First-principles data

When a (110) film of CsI (about 11 Å thick, with Rb for the outermost Cs) is calculated with DFT (PBE), the E_vac − E_CBM is 1.95 eV. When the (10-10) surface of wurtzite BP (8.3 Å thick film) is calculated with HSE06@PBE, the E_vac − E_CBM is 4.06 eV.